{"formula": "Ni2MnAl", "sg": "Fm-3m", "xc": "r²SCAN", "mean Bader basin volume (Ni) [Å³]": 15.4, "mean Bader basin volume (Mn) [Å³]": 10.8, "mean Bader basin volume (Al) [Å³]": 6.3}
{"formula": "Ba3O2", "sg": "I41md", "xc": "r²SCAN+rVV10", "mean Bader basin volume (Ba) [Å³]": 40.9, "mean Bader basin volume (O) [Å³]": 20.8}
{"formula": "TiNbCu2Sn4", "sg": "P4mm", "xc": "r²SCAN", "mean Bader basin volume (Ti) [Å³]": 12.3, "mean Bader basin volume (Nb) [Å³]": 17.3, "mean Bader basin volume (Cu) [Å³]": 14.5, "mean Bader basin volume (Sn) [Å³]": 22.7}
{"formula": "La3Mo2O10", "sg": "P1", "xc": "r²SCAN+U", "mean Bader basin volume (La) [Å³]": 18.3, "mean Bader basin volume (Mo) [Å³]": 10.0, "mean Bader basin volume (O) [Å³]": 14.1}
{"formula": "Y5Se2S5", "sg": "C2/m", "xc": "r²SCAN", "mean Bader basin volume (Y) [Å³]": 15.0, "mean Bader basin volume (Se) [Å³]": 32.8, "mean Bader basin volume (S) [Å³]": 29.1}
{"formula": "TlBaVS4", "sg": "P21/m", "xc": "r²SCAN+rVV10", "mean Bader basin volume (Tl) [Å³]": 30.8, "mean Bader basin volume (Ba) [Å³]": 26.2, "mean Bader basin volume (V) [Å³]": 9.5, "mean Bader basin volume (S) [Å³]": 30.9}
{"formula": "Li2Mg8Ni", "sg": "C2/m", "xc": "r²SCAN", "mean Bader basin volume (Li) [Å³]": 3.9, "mean Bader basin volume (Mg) [Å³]": 18.9, "mean Bader basin volume (Ni) [Å³]": 56.3}
{"formula": "CaLa3Pt2", "sg": "Pmc21", "xc": "r²SCAN", "mean Bader basin volume (Ca) [Å³]": 16.2, "mean Bader basin volume (La) [Å³]": 25.7, "mean Bader basin volume (Pt) [Å³]": 39.2}
{"formula": "NiPSe", "sg": "P21/c", "xc": "r²SCAN", "mean Bader basin volume (Ni) [Å³]": 10.9, "mean Bader basin volume (P) [Å³]": 16.6, "mean Bader basin volume (Se) [Å³]": 20.4}
{"formula": "ZnCr2Se4", "sg": "Fd-3m", "xc": "r²SCAN", "mean Bader basin volume (Zn) [Å³]": 15.0, "mean Bader basin volume (Cr) [Å³]": 10.6, "mean Bader basin volume (Se) [Å³]": 27.5}
{"formula": "MgTiCuIn", "sg": "P4mm", "xc": "r²SCAN", "mean Bader basin volume (Mg) [Å³]": 6.5, "mean Bader basin volume (Ti) [Å³]": 12.5, "mean Bader basin volume (Cu) [Å³]": 22.7, "mean Bader basin volume (In) [Å³]": 28.8}
{"formula": "Tm5Os4Ge10", "sg": "P4/mbm", "xc": "r²SCAN", "mean Bader basin volume (Tm) [Å³]": 15.4, "mean Bader basin volume (Os) [Å³]": 22.2, "mean Bader basin volume (Ge) [Å³]": 19.1}
{"formula": "KAl9O14", "sg": "P21/c", "xc": "r²SCAN", "mean Bader basin volume (K) [Å³]": 18.5, "mean Bader basin volume (Al) [Å³]": 3.4, "mean Bader basin volume (O) [Å³]": 15.0}
{"formula": "La2AgAl3Ge4", "sg": "P-4m2", "xc": "r²SCAN", "mean Bader basin volume (La) [Å³]": 23.3, "mean Bader basin volume (Ag) [Å³]": 20.9, "mean Bader basin volume (Al) [Å³]": 11.0, "mean Bader basin volume (Ge) [Å³]": 27.9}
{"formula": "MgGa2As2", "sg": "P2/m", "xc": "r²SCAN", "mean Bader basin volume (Mg) [Å³]": 6.9, "mean Bader basin volume (Ga) [Å³]": 17.7, "mean Bader basin volume (As) [Å³]": 31.2}
{"formula": "Ni2HfSe3", "sg": "P21/m", "xc": "r²SCAN+rVV10", "mean Bader basin volume (Ni) [Å³]": 12.5, "mean Bader basin volume (Hf) [Å³]": 13.1, "mean Bader basin volume (Se) [Å³]": 27.9}
{"formula": "ordered Ba1.5Ca0.5Si", "sg": "Ibam", "xc": "r²SCAN", "mean Bader basin volume (Ba) [Å³]": 33.9, "mean Bader basin volume (Ca) [Å³]": 16.4, "mean Bader basin volume (Si) [Å³]": 53.4}
{"formula": "C10H12CdN10O12", "sg": "P-1", "xc": "r²SCAN+rVV10", "mean Bader basin volume (Cd) [Å³]": 14.6, "mean Bader basin volume (C) [Å³]": 7.0, "mean Bader basin volume (O) [Å³]": 16.0, "mean Bader basin volume (N) [Å³]": 11.5, "mean Bader basin volume (H) [Å³]": 2.5}
{"formula": "C18H30Cl2O2P2PtS2", "sg": "P-1", "xc": "r²SCAN+rVV10", "mean Bader basin volume (Pt) [Å³]": 22.9, "mean Bader basin volume (H) [Å³]": 6.4, "mean Bader basin volume (C) [Å³]": 10.2, "mean Bader basin volume (P) [Å³]": 8.8, "mean Bader basin volume (O) [Å³]": 17.1, "mean Bader basin volume (S) [Å³]": 23.8}
{"formula": "C13H14O3S", "sg": "P-1", "xc": "r²SCAN+rVV10", "mean Bader basin volume (C) [Å³]": 9.3, "mean Bader basin volume (H) [Å³]": 6.4, "mean Bader basin volume (O) [Å³]": 16.4, "mean Bader basin volume (S) [Å³]": 26.5}
{"formula": "BaCuGa6", "sg": "P4/mmm", "xc": "r²SCAN", "mean Bader basin volume (Ba) [Å³]": 25.2, "mean Bader basin volume (Cu) [Å³]": 15.5, "mean Bader basin volume (Ga) [Å³]": 19.5}
{"formula": "Y2IrSn6", "sg": "Cmmm", "xc": "r²SCAN", "mean Bader basin volume (Y) [Å³]": 17.4, "mean Bader basin volume (Ir) [Å³]": 23.7, "mean Bader basin volume (Sn) [Å³]": 27.7}
{"formula": "K2PbHgF8", "sg": "P2/m", "xc": "r²SCAN", "mean Bader basin volume (K) [Å³]": 18.9, "mean Bader basin volume (Pb) [Å³]": 13.0, "mean Bader basin volume (Hg) [Å³]": 21.9, "mean Bader basin volume (F) [Å³]": 15.9}
{"formula": "AuRhTeO6", "sg": "P-31c", "xc": "r²SCAN", "mean Bader basin volume (Au) [Å³]": 16.4, "mean Bader basin volume (Rh) [Å³]": 11.2, "mean Bader basin volume (Te) [Å³]": 9.0, "mean Bader basin volume (O) [Å³]": 11.8}